Computed values

We ran PBEsol on PtTa3 (Pm-3n) and found that its bulk modulus is 242 GPa.
When Zn2Hg2BeSe5 (I-4m2) is calculated with HSEsol, the electron effective mass is 0.11 electron masses.
When Bi3Ni4PTe4 (P3m1) is calculated with r2SCAN+rVV10, the volume is 22.8 Å³ per atom.
When Pb2Mg2Cs4As3P (Fmm2) (on the lattice of Cs4Mg2Cd2As3P) is calculated with r2SCAN, the calculated band gap is 0.00 eV.
When TiGe2O6 (P-31m) (on the lattice of ZrGe2O6) is calculated with r2SCAN, the mean distance to the nearest neighbour is 1.940 Å and the mean distance from the Ti site to its 6 nearest neighbours is 2.063 Å.
When AuKSeS (Pmc21) is calculated with SevenNet-0 (machine-learned potential), the bulk modulus is 15 GPa.
We ran WC on FeSc3O (Pm-3m) and found that its magnetic moment is 0.26 μB per atom.
We ran SevenNet-l3i5 (machine-learned potential) on Bi4Se3O4 (Amm2) and found that its volume is 20.1 Å³ per atom.
We ran r2SCAN on SrPt2ZnGa (I-4m2) and found that its resistivity from phonons at 300 K (in the basal plane) is 13.70 μΩ cm, its resistivity from phonons at 300 K (along c) is 17.18 μΩ cm, its electron-phonon coupling constant λ is 0.401 and its electrons' mean free path at 300 K is 9.264 nm.
We ran N12 on Au (Fm-3m) (+3% biaxial strain in the (111) plane) and found that its density of states within about 0.2 eV of the Fermi level is 0.281 states/eV per atom, its mean Fermi velocity is 13.72 10⁵ m/s, its Drude plasma energy (mean over directions) is 8.885 eV, its Drude plasma energy (in the basal plane) is 8.822 eV, its Drude plasma energy (along c) is 9.011 eV and its resistivity times mean free path, ρλ (mean over directions) is 8.643 10⁻¹⁶ Ω m². When unstrained Au (Fm-3m) is measured, the plasma energy is 8.83 eV (optical constants), the plasma energy is 9.06 eV (Drude fit to measured dielectric function) and the plasma energy is 9 eV (Drude, interband term separate).
When Ba4SiGeO8 (Pmn21) (at 8 GPa) is calculated with optB88-vdW, the calculated smallest direct gap is 4.995 eV.
We ran LDA on GeBiTe2Se (C2) (+1% biaxial strain in the (001) plane) (remark: without LO-TO splitting) and found that its highest zone-center phonon is 294 cm⁻¹.